## β-Si3N4(0001) slab carrying 6.0 OH and 6.0 NH surface groups per nm², reaction O-H* + SiMe2(NMe2)2 → O-SiMe2(NMe2)* + HNMe2 (SiMe2(NMe2)2 = bis(dimethylamino)dimethylsilane), 1.50 nm² cell
r²SCAN+rVV10 results
remark: the slab has a lower form
dTS(H–N) of the bond formed in the reaction: 1.01 angstrom
dTS(Si–O) of the bond formed in the reaction: 1.81 angstrom
O–H separation at the saddle point for the bond that breaks: 2.29 angstrom
Si–N separation at the saddle point for the bond that breaks: 2.22 angstrom
lower bound on ν_imag of the transition state: 44 1/cm
zero-point vibrational energy (ZPVE) correction to the transition-state energy vs separated reactants: 0.13 eV

## amorphous HfO2 with 6.7×10¹⁴ OH/cm², reaction O-H* + SiMe3(NHSiMe3) → O-SiMe3* + SiMe3(NH2) (SiMe3(NHSiMe3) = hexamethyldisilazane), 1.19 nm² cell
r²SCAN+rVV10 results
remark: one patch of a glass that a learned potential made
dTS(H–N) of the bond formed in the reaction: 1.03 angstrom
dTS(Si–O) of the bond formed in the reaction: 2.33 angstrom
O–H separation at the saddle point for the bond that breaks: 1.95 angstrom
Si–N separation at the saddle point for the bond that breaks: 1.92 angstrom
lower bound on ν_imag of the transition state: 111 1/cm
zero-point vibrational energy (ZPVE) correction to the transition-state energy vs separated reactants: 0.13 eV

## bare TiN(100), reaction toluidine → C7H8N* + H* (by N-H scission, with the H going to the surface's N; toluidine = p-toluidine), 1.16 nm² cell
r²SCAN+rVV10 results
dTS(H–N) of the bond formed in the reaction: 1.25 angstrom
N–H separation at the saddle point for the bond that breaks: 1.39 angstrom
lower bound on ν_imag of the transition state: 1216 1/cm

## α-cristobalite SiO2(101) surface with a single-silanol density of 4.9 nm⁻², reaction O-H* + SiH3(NSi2H6) → O-SiH3* + disilazane (first ligand exchange), 1.63 nm² cell
r²SCAN+rVV10 results
transition-state interatomic distance of the H–N bond made in the reaction: 1.09 angstrom
transition-state interatomic distance of the Si–O bond made in the reaction: 2.40 angstrom
R(O-H) in the transition-state geometry, bond broken: 1.56 angstrom
R(Si-N) in the transition-state geometry, bond broken: 1.85 angstrom
lower bound on the magnitude of the imaginary frequency at the transition state: 175 1/cm